Computed values

| Crystal | Symmetry | Method | Result |
|---|---|---|---|
| IrRu₅Ti₆ | Immm | r²SCAN | computed band gap in the presence of spin-orbit coupling 0.00 eV |
| Ga₂PdRhCa | I4̄m2 | r²SCAN | reflectivity at 450 nm 52 %; reflectivity at 550 nm 61 %; reflectivity at 633 nm 61 %; reflectivity at 650 nm 60 % |
| U₃ZnNa₄N₈ | R3̄m | r²SCAN | basal-plane hole effective mass 1.2 m_e; hole effective mass along c 6.1 m_e |
| InK₆Te₄Cl | P6₃mc | r²SCAN+rVV10 | Pugh ratio (K/G) 1.64; longitudinal sound velocity 2.96 km s⁻¹; shear-wave speed cs 1.72 km s⁻¹; average sound velocity 1.90 km s⁻¹; TD 171 K; minimum lattice thermal conductivity κ_min 0.32 W/(m·K) |